First-principles data

Formula & Space group & Functional & Remark & Result \\
\hline
Bi2Ca3Sr2O2 & P-4m2, tetragonal & HSE06 hybrid DFT & - & max. Γ phonon freq. (computed cell) 429.4 cm^-1; alloy formation enthalpy from the P4/mmm parent compounds Sr5Bi2O2 and Ca5Bi2O2 9.824 meV atom⁻¹ \\
Zn6SeS5 & P31m, trigonal & DFT (PBEsol) & - & max. Γ phonon freq. (computed cell) 332.6 cm^-1; alloy formation enthalpy from the P63mc parent compounds ZnS and ZnSe 3.431 meV atom⁻¹ \\
CaEuSn4 & P2/m & PET-OMat-S (machine-learned potential) & - & max. Γ phonon freq. (computed cell) 160.2 cm^-1; alloy formation enthalpy from the P-3m1 parent compounds CaSn2 and EuSn2 3.369 meV atom⁻¹ \\
Mg4CdS2Te3 & Cm, monoclinic & r2SCAN meta-GGA & - & max. Γ phonon freq. (computed cell) 342.9 cm^-1 \\
ZnHgMgTe3 & P2, monoclinic & HSE06 hybrid DFT & - & max. Γ phonon freq. (computed cell) 263.3 cm^-1 \\
SrCaTi2O6 & R3 & r2SCAN meta-GGA & - & max. Γ phonon freq. (computed cell) 723.8 cm^-1; alloy formation enthalpy from the R-3 parent compounds CaTiO3 and SrTiO3 0.098 meV atom⁻¹ \\
GaAlIr4Zr2Y2 & C222, orthorhombic & MACE-MPA-0 (machine-learned potential) & - & max. Γ phonon freq. (computed cell) 320.6 cm^-1 \\
CuW5 & Cmmm, orthorhombic & EAM (force field) & - & max. Γ phonon freq. (computed cell) 235.8 cm^-1 \\
MnGeF6 & P-1, triclinic & HSE06 hybrid DFT & - & max. Γ phonon freq. (computed cell) 659.2 cm^-1; highest spin magnetic moment among all atomic sites 4.492 μB \\
ZrBaO3 & R-3c, rhombohedral & rigid-ion Morse (force field) & doubtful & max. Γ phonon freq. (computed cell) 928.5 cm^-1 \\
Zn2NaKP2 & P4mm, tetragonal & DFT (PBEsol) & - & max. Γ phonon freq. (computed cell) 290.7 cm^-1 \\
BaSrTiSe4 & P21/m & MACE-MPA-0 (machine-learned potential) & - & max. Γ phonon freq. (computed cell) 347.7 cm^-1 \\